According to DD-PBE0 on HSE06 geometries, the (Si_{Ga} + Fe_{Ga}) complex in monoclinic gallium oxide (charge +1, spin 5/2, on the Ga site with 4 O at a mean 1.84 Å and the Ga site with 6 O at a mean 2.00 Å, about Cs symmetry, nucleus: O with 2 Ga at 1.83 to 1.94 Å and 1 Fe at 1.95 Å, 1.95 Å from the atom with the most spin, mean of 2 alike) has an isotropic ¹⁷O hyperfine coupling a of -13.3 MHz, an axial ¹⁷O hyperfine coupling b (A∥ = a + 2b) of -2.60 MHz, a quadrupole coupling eQVzz/h of ¹⁷O of 4.41 MHz and a net spin on the atom (in its Voronoi cell) of 0.137 electrons.

At the LAK on r²SCAN geometries level, an In atom (bonded to 5 O; 4.00 Å from the defect) at an O vacancy (charge +2; the missing O was bonded to 2 In, 1 Ga and 1 Zn; nearest metals In at 2.1 Å, Zn at 2.3 Å, Ga at 2.5 Å, In at 2.7 Å and In at 3.4 Å) in amorphous In-Ga-Zn-O (In:Ga:Zn = 4:2:3) (remark: such values missed their lab check, which had only other elements; a learned potential made the glass; the sign means little, as η is near 1) shows a quadrupole coupling C_Q of ¹¹⁵In of -150 MHz.

According to r²SCAN ΔSCF, an In atom (with a share of the trapped electrons; neighbours O at 2.17, 2.18, 2.50 and 2.53 Å; nearest metal Zn at 2.66 Å; 1.79 Å from the defect) at an O vacancy holding one H (charge -1; as H on metal; the missing O was bonded to 1 In and 3 Zn; nearest metals Zn at 1.7 Å, In at 1.8 Å, Zn at 2.2 Å, Zn at 2.5 Å and Zn at 3.5 Å) in amorphous In-Ga-Zn-O (In:Ga:Zn = 1:1:2) (remark: not checked against measurements; a learned potential made the glass; it may ionize in a larger cell; metals trap two of the electrons, and in HSE06 such forms are almost never as stable as charge +1; without the cell's charged background, about 0.2 eV higher per unit of positive charge) has a core-level In 3d binding-energy shift (relative to its element's mean in the defect-free film) of -0.81 eV.

At the r2SCAN meta-GGA level, an O atom (bonded to 3 Ga; 2.71 Å from the defect) at interstitial H (charge +1; as a hydroxyl; nearest metals Ga at 2.3 Å, Ga at 2.5 Å, Ga at 2.6 Å, Ga at 3.0 Å and Ga at 3.2 Å) in a-InGaO (In:Ga = 1:5) (remark: not checked against measurements; a learned potential made the glass; without the cell's charged background, about 0.2 eV higher per unit of positive charge; with the core hole its sign may differ) shows an initial-state O 1s binding-energy shift (relative to its element's mean in the defect-free film) of 0.07 eV and an initial-state O 1s binding-energy shift (relative to the same atom without the defect) of 0.15 eV.

At the DD-RSH-CAM level, the point defect K_{Ba} in rhombohedral barium titanate (remark: a further charge may be stable; this method missed its lab check) shows a highest stable charge of 1 e and a lowest stable charge of -1 e.

According to rev-vdW-DF2, Ir(C2H4)2Cp adsorbed on Ir(111) precovered with 3.7 NH per nm² (cell cross-section 1.61 nm^2) (remark: the layer has a lower arrangement that the search missed; the search may have missed a lower arrangement of the layer) has a longest Ir-C bond length within the adsorbate of 2.31 Å and a longest C-C bond length within the adsorbate of 1.44 Å.

According to rev-vdW-DF2, an ordered monolayer of the thiol C8H18S (R-SH → RS* + H*, R = octyl, H* on a surface anion) on bare (1-102) surface of α-Al2O3 (grafting density 4.11 molecules/nm², 1 per simulation cell) (remark: not checked against measurements) has a reaction energy per molecule (from the uncoated surface and the gas, negative if favourable) of -2.06 eV and a reaction energy per area (from the uncoated surface and the gas, negative if favourable) of -8.5 eV/nm².

At the HSE06 on r²SCAN geometries level, an O atom (bonded to 1 Ga and 2 Zn; 3.20 Å from the defect) at interstitial H (charge -1; as a hydroxyl; nearest metals Zn at 2.3 Å, Zn at 2.5 Å, Zn at 2.6 Å, Zn at 2.6 Å and Ga at 2.8 Å) in a-GaZnO (Ga:Zn = 1:1) (remark: such values missed their lab check; a learned potential made the glass; metals trap two of the electrons) shows a quadrupole coupling C_Q of ¹⁷O of 4.19 MHz.

At the PBEsol on rescaled r²SCAN geometries level, an excess bromine atom in a-Ta2N (in one cell, at the highest saddle of the easiest endless path, with nearby atoms Ta 2.42, Ta 2.43, Ta 2.56, N 2.66, Ta 2.67, N 2.72, N 2.73, Ta 2.76, Ta 2.95 Å away, without zero-point energy) (remark: not checked against measurements; a most stable site has a host atom moved to another place, and a lower one may have been missed; an unconverged hop may be higher; for H in metallic glasses such barriers are mostly above the measured ones; a learned potential made the glass) shows an activation energy of diffusion of 4.29 eV.

According to DD-PBE0, amorphous gallium zinc oxide (2:1 Ga:Zn) with one O replaced by F (O site originally coordinated by two Ga (1.82, 1.95 Å) and one Zn (1.98 Å), Fermi level at the CBM, referenced to ½F2 and ½O2) (remark: a learned potential made the glass; not checked against measurements; one site in one model; includes a lasting rearrangement of the glass) has a formation energy (charge -1) of -0.37 eV.

At the PBEsol on HSE06 geometries level, the (Zr_{La} + Si_{La}) complex in A-lanthanum oxide (charge +1, spin 1/2, about Cs symmetry, nucleus: Si with 4 O at 1.64 to 1.70 Å, 1 Zr at 3.09 Å and 2 La at 3.23 Å, part of the defect, 3.09 Å from the atom with the most spin) (remark: this charge is never the stable one; the isotropic part lacks core polarization) shows an isotropic ²⁹Si hyperfine coupling a of -42.3 MHz and an axial ²⁹Si hyperfine coupling b (A∥ = a + 2b) of -0.38 MHz.

At the DFT-LDA level, tetragonal HfO2:Y,Mo (P42/nmc, 6.25% Y and 3.12% Mo relative to all cations) (relaxed lattice parameters and positions (zero stress), one Hf29Y2MoO64 SQS, no configurational averaging) (remark: the same calculation in r2SCAN+rVV10 missed its lab check; the tetragonal cell is distorted, and is tetragonal only on average; the cell is held, and may deform if free; functionals disagree widely) shows a mean static permittivity (at fixed strain) of 32.9, a lowest principal static permittivity (at fixed strain) of 26.5, a middle principal static permittivity (at fixed strain) of 30.7 and a highest principal static permittivity (at fixed strain) of 41.4.